| Crystal | Symmetry | Theory | Debye temperature from elastic wave velocities [K] | experiment |
|---|---|---|---|---|
| Nb5Mo3 | Pmm2 | DFT (PBEsol) | 377.1 | - |
| orthorhombic P1 S1 Se2 Tl1 | #71 | DFT (PBEsol) | 146.1 | - |
| ZrLiSi | P-6m2 | hybrid DFT (HSE06) | 565.1 | - |
| Mg2HgZnS4 | P-4m2 | DFT (PBEsol) | 260.1 | - |
| LaYO3 | P21/m | DFT (r2SCAN) | 344.8 | - |
| IrSbSe | Pmn21 | DFT (PBEsol) | 321.5 | - |
| hexagonal Be1 S1 Te2 Zn2 | #186 | PBEsol+D3(BJ) | 282.0 | - |
| cubic Cu1 Ta1 Ti1 W1 | #216 | DFT (PBEsol) | 303.9 | - |
| orthorhombic Al2 Au2 Ga1 Ni1 Ti3 | #38 | DFT (PBEsol) | 345.5 | - |
| tetragonal Ru1 Ti2 | #139 | DFT (PBEsol) | 470.9 | - |
| tetragonal Be1 Cd1 Mg1 Se4 Zn1 | #82 | DFT (PBEsol) | 264.5 | - |
| orthorhombic Ag1 I4 Rb3 | #65 | DFT (PBEsol) | 103.7 | - |
| hexagonal Fr1 Lu1 Te2 | #194 | DFT (PBEsol) | 155.0 | - |
| orthorhombic Ba1 Pb3 Se4 | #65 | DFT (PBEsol) | 197.2 | - |
| orthorhombic Al2 Ca1 Te4 | #66 | DFT (PBEsol) | 199.5 | - |
| tetragonal Al1 Cd1 La2 | #123 | DFT (PBEsol) | 206.6 | - |
| hexagonal La1 O3 Sc1 | #187 | DFT (PBEsol) | 378.8 | - |
| orthorhombic Si4 Ta4 Ti3 Zr1 | #38 | PET-OMAD-S (machine-learned potential) | 304.0 | - |
| NaGe2H3O5 | P1 | hybrid DFT (HSE06) | 307.3 | - |
| trigonal Br1 Cl1 H2 O2 Sr2 | #156 | DFT (PBEsol) | 260.6 | - |
| V2CAl | R-3m | DFT (PBEsol) | 572.7 | V2CAl (211 MAX phase, P63/mmc): Debye temperature = 658 K (calorimetric) |
| rhombohedral Au1 La2 Pt1 | #160 | DFT (PBEsol) | 157.1 | - |
| orthorhombic Ir2 Mg3 Pd1 | #65 | hybrid DFT (HSE06) | 355.6 | - |
| La2YSn | P4/mmm | DFT (PBEsol) | 225.4 | - |